Simulation summary

With HSE, we obtain for In$_2$AlP$_3$ in I-4m2 a lattice thermal conductivity (LTC) along the highest-LTC direction, HSE06-BTE, 300 K of 40.27 W/mK.
Calculations on CaTe3O8 in C2/c with HSE yield a lattice thermal conductivity (LTC) along the highest-LTC direction, HSE06-BTE, 300 K of 6.02 W/mK.
Calculations on BaW$_4$O$_{12}$ in Im-3m (temperature: 300) with HSE (remark: without scattering by electrons; metallic, and in good metals electrons carry most of the heat; the lattice part leaves out scattering by electrons, so may be too high) yield a lattice thermal conductivity (LTC) along the highest-LTC direction, HSE06-BTE, 300 K of 16.82 W/mK, an average lattice thermal conductivity without isotope scattering at 300 K from the Boltzmann transport equation using HSE06 of 16.90 W/mK, an a-axis lattice thermal conductivity at 300 K (BTE, HSE06) of 16.82 W/mK, a HSE06 phonon thermal conductivity in the b direction at 300 K from Boltzmann transport theory of 16.82 W/mK and a lattice thermal conductivity along the c axis at 300 K (BTE, HSE06) of 16.82 W/mK.
With HSE, we obtain for adelite (CaMg(AsO$_4$)(OH)) (temperature: 300) a lattice thermal conductivity (LTC) along the highest-LTC direction, HSE06-BTE, 300 K of 2.82 W/mK, an average lattice thermal conductivity without isotope scattering at 300 K from the Boltzmann transport equation using HSE06 of 2.62 W/mK, a four-phonon scattering fraction for heat-carrying phonons at 300 K (BTE, HSE06) of 9.5 %, a thermal-conductivity-weighted median phonon mean free path at 300 K from HSE06 BTE calculations of 15.6 nm, an a-axis lattice thermal conductivity at 300 K (BTE, HSE06) of 2.66 W/mK and a HSE06 phonon thermal conductivity in the b direction at 300 K from Boltzmann transport theory of 2.29 W/mK.
With HSE, we obtain for Cd$_4$Ge$_2$O$_7$(O$_3$) in Imm2 (temperature: 300) a lattice thermal conductivity (LTC) along the highest-LTC direction, HSE06-BTE, 300 K of 2.79 W/mK, an average lattice thermal conductivity without isotope scattering at 300 K from the Boltzmann transport equation using HSE06 of 2.58 W/mK, a four-phonon scattering fraction for heat-carrying phonons at 300 K (BTE, HSE06) of 23.0 %, a thermal-conductivity-weighted median phonon mean free path at 300 K from HSE06 BTE calculations of 53.0 nm, an a-axis lattice thermal conductivity at 300 K (BTE, HSE06) of 2.54 W/mK and a HSE06 phonon thermal conductivity in the b direction at 300 K from Boltzmann transport theory of 2.37 W/mK.
With HSE, we obtain for InGaTeO$_6$ in P321 (temperature: 300) a lattice thermal conductivity (LTC) along the highest-LTC direction, HSE06-BTE, 300 K of 8.93 W/mK, an average lattice thermal conductivity without isotope scattering at 300 K from the Boltzmann transport equation using HSE06 of 8.78 W/mK, a four-phonon scattering fraction for heat-carrying phonons at 300 K (BTE, HSE06) of 2.8 %, a thermal-conductivity-weighted median phonon mean free path at 300 K from HSE06 BTE calculations of 92.2 nm, an a-axis lattice thermal conductivity at 300 K (BTE, HSE06) of 8.58 W/mK and a HSE06 phonon thermal conductivity in the b direction at 300 K from Boltzmann transport theory of 8.58 W/mK.
With HSE, we obtain for tetragonal perovskite PbVO$_3$ (temperature: 300) (remark: without scattering by spins) a lattice thermal conductivity (LTC) along the highest-LTC direction, HSE06-BTE, 300 K of 13.00 W/mK, an average lattice thermal conductivity without isotope scattering at 300 K from the Boltzmann transport equation using HSE06 of 10.96 W/mK, an a-axis lattice thermal conductivity at 300 K (BTE, HSE06) of 13.00 W/mK, a HSE06 phonon thermal conductivity in the b direction at 300 K from Boltzmann transport theory of 13.00 W/mK and a lattice thermal conductivity along the c axis at 300 K (BTE, HSE06) of 6.79 W/mK.
Calculations on Be$_2$PbSiAs$_4$ in I-4 (temperature: 300) with HSE yield a lattice thermal conductivity (LTC) along the highest-LTC direction, HSE06-BTE, 300 K of 27.01 W/mK, an average lattice thermal conductivity without isotope scattering at 300 K from the Boltzmann transport equation using HSE06 of 25.34 W/mK, a four-phonon scattering fraction for heat-carrying phonons at 300 K (BTE, HSE06) of 6.4 %, a thermal-conductivity-weighted median phonon mean free path at 300 K from HSE06 BTE calculations of 428.6 nm, an a-axis lattice thermal conductivity at 300 K (BTE, HSE06) of 27.01 W/mK and a HSE06 phonon thermal conductivity in the b direction at 300 K from Boltzmann transport theory of 27.01 W/mK.
Calculations on LaInS$_3$ in Pnma (temperature: 300) with HSE yield a lattice thermal conductivity (LTC) along the highest-LTC direction, HSE06-BTE, 300 K of 2.06 W/mK, an average lattice thermal conductivity without isotope scattering at 300 K from the Boltzmann transport equation using HSE06 of 1.74 W/mK, a four-phonon scattering fraction for heat-carrying phonons at 300 K (BTE, HSE06) of 5.0 %, a thermal-conductivity-weighted median phonon mean free path at 300 K from HSE06 BTE calculations of 16.8 nm, an a-axis lattice thermal conductivity at 300 K (BTE, HSE06) of 1.53 W/mK and a HSE06 phonon thermal conductivity in the b direction at 300 K from Boltzmann transport theory of 2.06 W/mK.
With HSE, we obtain for Rb2Sc4O7 in P-31m a lattice thermal conductivity (LTC) along the highest-LTC direction, HSE06-BTE, 300 K of 3.12 W/mK.
With HSE, we obtain for orthorhombic perovskite ScVO$_3$ (temperature: 300) (remark: without scattering by spins) a lattice thermal conductivity (LTC) along the highest-LTC direction, HSE06-BTE, 300 K of 5.11 W/mK, an average lattice thermal conductivity without isotope scattering at 300 K from the Boltzmann transport equation using HSE06 of 4.51 W/mK, an a-axis lattice thermal conductivity at 300 K (BTE, HSE06) of 5.11 W/mK, a HSE06 phonon thermal conductivity in the b direction at 300 K from Boltzmann transport theory of 4.12 W/mK and a lattice thermal conductivity along the c axis at 300 K (BTE, HSE06) of 4.27 W/mK.
Calculations on NaScSi$_2$O$_6$ in C2/c with HSE yield a lattice thermal conductivity (LTC) along the highest-LTC direction, HSE06-BTE, 300 K of 6.45 W/mK.
With HSE, we obtain for 4H-ZnS a lattice thermal conductivity (LTC) along the highest-LTC direction, HSE06-BTE, 300 K of 31.18 W/mK.
With HSE, we obtain for tetragonal ZrOS in P4/nmm (temperature: 300) a lattice thermal conductivity (LTC) along the highest-LTC direction, HSE06-BTE, 300 K of 20.14 W/mK, an average lattice thermal conductivity without isotope scattering at 300 K from the Boltzmann transport equation using HSE06 of 17.65 W/mK, a four-phonon scattering fraction for heat-carrying phonons at 300 K (BTE, HSE06) of 3.4 %, a thermal-conductivity-weighted median phonon mean free path at 300 K from HSE06 BTE calculations of 18.9 nm, an a-axis lattice thermal conductivity at 300 K (BTE, HSE06) of 20.14 W/mK and a HSE06 phonon thermal conductivity in the b direction at 300 K from Boltzmann transport theory of 20.14 W/mK.
Calculations on beta-Ga$_2$Se$_3$ with HSE yield a lattice thermal conductivity (LTC) along the highest-LTC direction, HSE06-BTE, 300 K of 6.31 W/mK.
Calculations on Zn2InSbO6 in R3 with HSE yield a lattice thermal conductivity (LTC) along the highest-LTC direction, HSE06-BTE, 300 K of 5.08 W/mK.
Calculations on LiSrSb in Pnma with HSE yield a lattice thermal conductivity (LTC) along the highest-LTC direction, HSE06-BTE, 300 K of 3.97 W/mK.
With HSE, we obtain for MgHg$_2$Se$_3$ in Imm2 (temperature: 300) a lattice thermal conductivity (LTC) along the highest-LTC direction, HSE06-BTE, 300 K of 1.58 W/mK, an average lattice thermal conductivity without isotope scattering at 300 K from the Boltzmann transport equation using HSE06 of 1.21 W/mK, a four-phonon scattering fraction for heat-carrying phonons at 300 K (BTE, HSE06) of 30.0 %, a thermal-conductivity-weighted median phonon mean free path at 300 K from HSE06 BTE calculations of 51.4 nm, an a-axis lattice thermal conductivity at 300 K (BTE, HSE06) of 1.58 W/mK and a HSE06 phonon thermal conductivity in the b direction at 300 K from Boltzmann transport theory of 0.79 W/mK.
Calculations on beta-CaB$_4$O$_7$ (temperature: 300) with HSE yield a lattice thermal conductivity (LTC) along the highest-LTC direction, HSE06-BTE, 300 K of 10.40 W/mK, an average lattice thermal conductivity without isotope scattering at 300 K from the Boltzmann transport equation using HSE06 of 9.11 W/mK, a four-phonon scattering fraction for heat-carrying phonons at 300 K (BTE, HSE06) of 7.1 %, a thermal-conductivity-weighted median phonon mean free path at 300 K from HSE06 BTE calculations of 10.6 nm, an a-axis lattice thermal conductivity at 300 K (BTE, HSE06) of 5.83 W/mK and a HSE06 phonon thermal conductivity in the b direction at 300 K from Boltzmann transport theory of 10.40 W/mK.
With HSE, we obtain for ZnSnAsP in I2$_1$2$_1$2$_1$ a lattice thermal conductivity (LTC) along the highest-LTC direction, HSE06-BTE, 300 K of 23.41 W/mK.
With HSE, we obtain for Li2Sn2Se3 in C2/c (temperature: 300) a lattice thermal conductivity (LTC) along the highest-LTC direction, HSE06-BTE, 300 K of 1.02 W/mK, an average lattice thermal conductivity without isotope scattering at 300 K from the Boltzmann transport equation using HSE06 of 0.86 W/mK, a four-phonon scattering fraction for heat-carrying phonons at 300 K (BTE, HSE06) of 11.7 %, a thermal-conductivity-weighted median phonon mean free path at 300 K from HSE06 BTE calculations of 16.9 nm, an a-axis lattice thermal conductivity at 300 K (BTE, HSE06) of 0.70 W/mK and a HSE06 phonon thermal conductivity in the b direction at 300 K from Boltzmann transport theory of 0.84 W/mK.
With HSE, we obtain for PbW$_2$O$_8$ in P2/c a lattice thermal conductivity (LTC) along the highest-LTC direction, HSE06-BTE, 300 K of 6.65 W/mK.
Calculations on Ca$_3$Al$_2$O$_6$ in I4/mmm with HSE yield a lattice thermal conductivity (LTC) along the highest-LTC direction, HSE06-BTE, 300 K of 8.04 W/mK.
With HSE, we obtain for ZB InP (temperature: 300) a lattice thermal conductivity (LTC) along the highest-LTC direction, HSE06-BTE, 300 K of 81.64 W/mK, an average lattice thermal conductivity without isotope scattering at 300 K from the Boltzmann transport equation using HSE06 of 82.42 W/mK, a four-phonon scattering fraction for heat-carrying phonons at 300 K (BTE, HSE06) of 30.9 %, a thermal-conductivity-weighted median phonon mean free path at 300 K from HSE06 BTE calculations of 830.0 nm, an a-axis lattice thermal conductivity at 300 K (BTE, HSE06) of 81.64 W/mK and a HSE06 phonon thermal conductivity in the b direction at 300 K from Boltzmann transport theory of 81.64 W/mK. As measured, it has a thermal conductivity of 0.68 W/(cm K) (300 K, n-type).